Computed values

NbIrPb (space group F4̄3m)
functional: PBE0+SOC
Poisson's ratio (Hill): 0.337
longitudinal wave speed cL in a polycrystal: 4.509 km s⁻¹
polycrystalline shear wave velocity: 2.236 km s⁻¹
θD from elastic constants: 273.6 K

GeSi3 (space group Pmmn), +1.5% biaxial strain in the (001) plane
functional: DFT-LDA
volume per atom: 21 Å^3/atom

Ag₃NbS₂TeSe (space group Cm)
functional: DFT (r2SCAN)
ΔHf: -0.5 eV/atom

TiAlGe (space group P6̄2m)
functional: hybrid DFT (HSE06)
DOS within ~0.2 eV of EF: 0.274 states/eV per atom
spin polarisation near the Fermi level: -0.72 %
maximum site-projected spin moment: 0.487 μB

RbHI2 (space group I4/mcm)
functional: DFT-LDA
ΔHf: -1.1 eV/atom

NaIrF₆ (space group R3̄m)
functional: DFT-LDA
DOS within ~0.2 eV of EF: 0.783 states/eV per atom
spin polarisation near the Fermi level: -98.18 %
maximum site-projected spin moment: 1.136 μB

NiSi2 (space group I4/mcm)
functional: DFT (r2SCAN)
ρ0 × λ (∥ c): 16.92 10⁻¹⁶ Ω m²

HfTiGe (space group Ima2)
functional: hybrid DFT (HSE06)
DOS within ~0.4 eV of EF: 0.367 states/eV per atom
highest Γ-point phonon frequency of the simulation cell: 296.1 cm-1
formation energy referenced to the I4/mcm phases of Hf₂Ge and Ti₂Ge: 32.52 meV atom⁻¹

ZnTe, +1.5% [110]/[001] shear strain
functional: DD-r2SCANH
calculated smallest valence-to-conduction band gap at the same k-point: 2.340 eV
expt.: unstrained ZnTe (F-43m): band gap = 2.3 eV (300 K)

LaScAl₂ (space group Fm3̄m)
functional: PBEsol+SOC
DOS within ~0.2 eV of EF: 0.456 states/eV per atom
⟨vF⟩: 4.257 10⁵ m/s

CsZnInBr₂Cl₄ (space group C2)
functional: DFT (PBEsol)
static dielectric constant κ: 8

NaICl₂ (space group R3̄m)
functional: PET-OMat-S (machine-learned potential)
remark: without LO-TO splitting
highest Γ-point phonon frequency: 242 cm-1

La₂C₂N₄IBr (space group Pm)
functional: AM05
remark: doubtful
hole conductivity effective mass (directional harmonic mean): 0.736 m_e

KNa₂P (space group Fm3̄m)
functional: SevenNet-l3i5+D3(BJ) (machine-learned potential)
longitudinal wave speed cL in a polycrystal: 4.765 km s⁻¹
polycrystalline shear wave velocity: 2.754 km s⁻¹
θD from elastic constants: 324.6 K

PtNiSi (space group P3m1), +3.6% axial strain in the [11̄00] direction
functional: HSEsol
DOS within ~0.2 eV of EF: 0.299 states/eV per atom
elastic strain energy: 6.272 meV atom⁻¹
uniaxial tensile stress (negative in compression): 4.010 GPa

MoCu₂ (space group Fd3̄m)
functional: DFT (PBEsol)
calculated band gap: 0.0 eV

ScHfRuCu (space group F-43m)
functional: MACE-MPA-0 (machine-learned potential)
B0: 133 GPa

NbV2Si6 (space group C222)
functional: DFT (PBEsol)
lowest q = 0 optical phonon frequency ν_opt (minus sign if imaginary): 150.2 cm-1

InMnVBr₆ (space group P312)
functional: LDA+U
net magnetic moment μ: 0.8 μB per atom

In₄BP₅ (space group I4̄m2)
functional: EV93
remark: doubtful
average electron effective mass: 0.34 m_e

Be3MgS3Se (space group P3m1)
functional: B3LYP
volume per atom: 17 Å^3/atom

InAl₂P₃ (space group I4̄m2), +1% (001) biaxial strain
functional: PBEsol on HSE06 bands + SOC
directionally averaged electron mobility at 300 K: 323.6 cm²/Vs
electron mobility (strain-plane average, 300 K): 394.1 cm²/Vs
out-of-plane component of the electron mobility μn under in-plane strain (300 K): 182.7 cm²/Vs
300 K hole mobility μp, avg. over crystal directions: 137.3 cm²/Vs
average hole mobility in the strained plane at 300 K: 142.5 cm²/Vs
mobility of holes along the normal to the strained plane at T = 300 K: 126.7 cm²/Vs

Hf₂SnTe₃H₆ (space group Cm)
functional: PET-OMAD-S (machine-learned potential)
ΔHf: -0.2 eV/atom

KNa₂CaH₅ (space group Immm)
functional: hybrid DFT (HSE06)
calculated band gap: 3.9 eV

AgGa₂Si₅ (space group C2/m)
functional: DFT (PBEsol)
lowest q = 0 optical phonon frequency ν_opt (minus sign if imaginary): -122.7 cm-1

ZrSi₂CGe₂ (space group Imm2), -1.5% (100) biaxial strain
functional: HISS
DOS within ~0.2 eV of EF: 0.181 states/eV per atom
⟨σ∥⟩ (tension positive): -3.339 GPa

CsKPdCl4 (space group Pmmm)
functional: DFT (r2SCAN)
cell length a: 4.302 Å
lattice parameter b: 7.043 Å
unit-cell parameter c: 7.721 Å
ρ: 2.983 g/cc
nearest-neighbor distance averaged over all atoms: 2.629 Å
minimum first-shell distance around Pd: 2.321 Å

Cs₃RbI₄ (space group Cmmm)
functional: DD-r2SCANH
calculated smallest valence-to-conduction band gap at the same k-point: 6.505 eV

RbLiSnCl₆ (space group P312)
functional: BLYP
remark: doubtful
hole conductivity effective mass (directional harmonic mean): 5.605 m_e

CaAs₂ (space group Cmcm)
functional: SevenNet-0 (machine-learned potential)
remark: doubtful: it relaxed to a cell whose proportions differ from the given one's by over 8%; without LO-TO splitting
highest Γ-point phonon frequency: 221 cm-1

Sr₂ThCu₂S₅ (space group C2/m)
functional: r2SCAN+D4
volume per atom: 22 Å^3/atom

Li₃BiTe₄ (space group Cmmm)
functional: r2SCAN+SOC
remark: doubtful: it includes the strain energy of another functional's geometry
ΔHf: -0.6 eV/atom